Simulation summary

formula, space group, case, theory, remark, result
RuAl, Pm-3m, Mg on Ru's site, RPBE on r2SCAN geometries, not checked against measurements, dissolution energy of Mg with elemental bulk Mg and Ru as reference states 0.79 eV
HfN, Fm-3m, Ta in an interstitial position (Ta(i)), RPBE on r2SCAN geometries, not checked against measurements, E_sol(Ta) vs. bulk Ta 11.10 eV
Cu, Fm-3m, Ru on Cu's site, optB86b-vdW on r2SCAN geometries, not checked against measurements, E_sol(Ru) vs. bulk Ru 1.04 eV
excess Si atom in non-crystalline Ru70Ta30, -, "initial guess: largest voids, structure relaxed, mean across sites", r²SCAN, not checked against measurements; a learned potential made the glass, incorporation energy with respect to bulk Si -1.31 eV
Si2W, I4/mmm, "La at the Si position (La(Si)), Δμi ≤ 0 and vacancy E_f ≥ 0 as the only bounds on the rich limits, no limits from other compounds", PBEsol on r2SCAN geometries, not checked against measurements; may not be converged with the cell's size, "La impurity formation energy in the W-rich limit, referenced to bulk La 4.95 eV; La impurity formation energy in the Si-rich limit, referenced to bulk La 5.62 eV"
Al3Sc, Pm-3m, Mn at the Al position (Mn(Al)), optB86b-vdW on r2SCAN geometries, not checked against measurements, dissolution energy of Mn with elemental bulk Mn and Al as reference states 0.58 eV
excess Ga atom in non-crystalline Si4O5N2, -, "charge +2, Fermi level at the gap centre, ⟨lowest-energy site⟩ averaged over the simulation cells", r²SCAN, not checked against measurements; a learned potential made the glass; charge or spin leaves the guest in some cells, incorporation energy with respect to bulk Ga 2.99 eV; insertion energy relative to an isolated Ga atom 0.16 eV
MoN, Pnma, Ru in an interstitial position (Ru(i)), RPBE on r2SCAN geometries, "not checked against measurements; the perfect host can distort, which makes this less sure", E_sol(Ru) vs. bulk Ru 6.62 eV
excess Ni atom in non-crystalline Si3N4, -, "charge -1, Fermi level at the gap centre, ⟨lowest-energy site⟩ averaged over the simulation cells", r2SCAN+rVV10 on r2SCAN geometries, not checked against measurements; a learned potential made the glass; the guest binds to a flaw of the glass in some cells; charge or spin leaves the guest in some cells, incorporation energy with respect to bulk Ni 1.42 eV; insertion energy relative to an isolated Ni atom -3.42 eV
excess Rh atom in non-crystalline Ti35Al15N50, -, "initial guess: largest voids, structure relaxed, mean across sites", r²SCAN, not checked against measurements; a learned potential made the glass, incorporation energy with respect to bulk Rh 0.84 eV
Ru, P63/mmc, "interstitial O, most stable site, O next to 4 Ru, O taken from O2 gas", PBEsol on rescaled r2SCAN geometries, the same calculation in r2SCAN missed its lab check on heats of solution, dissolution energy neglecting zero-point vibrations 1.25 eV; energy of dissolution (r2SCAN ZPVE included) 1.33 eV
excess Sc atom in non-crystalline SiO2, -, "charge +2, Fermi level at the gap centre, ⟨lowest-energy site⟩ averaged over the simulation cells", DD-PBE0 on r2SCAN geometries, not checked against measurements; a learned potential made the glass, insertion energy relative to an isolated Sc atom -4.71 eV
SiO2 glass with six Si atoms per OH group (represented by Si36O75H6), -, "one NH3 molecule, energetically preferred site in one glass model, centered 1.99 Å from the nearest atom of the unperturbed network, closest approach N–H at 1.57 Å", r2SCAN+rVV10, not checked against measurements; the glass is a bond-switching model, "gas insertion energy E_ins (w.r.t. the free gas, negative for binding) -0.74 eV; ZPE term in the dissolution energy 0.11 eV"
excess Rh atom in non-crystalline Si3N4, -, "charge +1, Fermi level at the gap centre, ⟨lowest-energy site⟩ averaged over the simulation cells", r²SCAN, not checked against measurements; a learned potential made the glass; the guest binds to a flaw of the glass in some cells, incorporation energy with respect to bulk Rh 2.01 eV; insertion energy relative to an isolated Rh atom -3.39 eV
Si2Ta, P6_222, Ag in an interstitial position (Ag(i)), r²SCAN, not checked against measurements, E_sol(Ag) vs. bulk Ag 5.64 eV
Si28B6P4O75 model of BPSG with three B and two P for every 14 Si, -, "one Kr atom, energetically preferred site in one glass model, centered 3.06 Å from the nearest atom of the unperturbed network, closest approach Kr–O at 3.18 Å", r2SCAN on r2SCAN+rVV10 geometries, not checked against measurements; the glass is a bond-switching model, "gas insertion energy E_ins (w.r.t. the free gas, negative for binding) -0.02 eV"
N5Ta4, I4/m, "Si at the N position (Si(N)), most stable of the symmetry-inequivalent sites, chemical-potential limits from the pure elements or the onset of spontaneous vacancies, other compounds neglected", optB86b-vdW on r2SCAN geometries, not checked against measurements, "Si impurity formation energy in the Ta-rich limit, referenced to bulk Si 2.67 eV; Si impurity formation energy in the N-rich limit, referenced to bulk Si 4.71 eV"
Si27C18O45H54 model of organosilicate glass (SiCOH) with a methyl-to-silicon ratio of 2:3, -, "one NO molecule, energetically preferred site in one glass model, centered 2.6 Å from the nearest atom of the unperturbed network, closest approach O–H at 2.54 Å", r2SCAN on r2SCAN+rVV10 geometries, not checked against measurements; the glass is a bond-switching model; the search can miss sites where the gas takes an electron or reacts, "gas insertion energy E_ins (w.r.t. the free gas, negative for binding) -0.06 eV"
excess In atom in non-crystalline SiO2, -, "charge +2, Fermi level at the gap centre, ⟨lowest-energy site⟩ averaged over the simulation cells", r²SCAN, not checked against measurements; a learned potential made the glass, incorporation energy with respect to bulk In 3.62 eV; insertion energy relative to an isolated In atom 1.23 eV
amorphous AlN, -, "one H2 molecule, at one cell's lowest site, centred 2.04 Å from the nearest atom of the undisturbed glass, closest contact H to N 2.19 Å", PBE0-D3(BJ) on r2SCAN+rVV10 geometries, "not checked against measurements; a learned potential made the glass; bonds of the glass change; for the intact gas, which may also react with the glass", "gas insertion energy E_ins (w.r.t. the free gas, negative for binding) 0.14 eV"
TiSi, Pnma, "C trapped at a vacancy of Ti, C next to 2 Si and 3 Ti, including the vacancy's formation, C taken from diamond, removed Ti referred to the pure element", PBEsol on rescaled r2SCAN geometries, not checked against measurements, dissolution energy neglecting zero-point vibrations 4.56 eV
NiSi, Pnma, "Cl trapped at a vacancy of Si, Cl next to 6 Ni, including the vacancy's formation, Cl taken from Cl2 gas, removed Si referred to the pure element", PBEsol on rescaled r2SCAN geometries, not checked against measurements, dissolution energy neglecting zero-point vibrations 2.58 eV; energy of dissolution (r2SCAN ZPVE included) 2.60 eV
NTa, P-6m2, Al at the Ta position (Al(Ta)), optB86b-vdW on r2SCAN geometries, not checked against measurements, dissolution energy of Al with elemental bulk Al and Ta as reference states 2.49 eV
densified amorphous SiO2, -, "one H2O molecule, at one cell's lowest site, centred 2.74 Å from the nearest atom of the undisturbed glass, closest contact H to O 2.10 Å", rev-vdW-DF2 on r2SCAN+rVV10 geometries, not checked against measurements; the glass is a bond-switching model, "gas insertion energy E_ins (w.r.t. the free gas, negative for binding) -0.51 eV"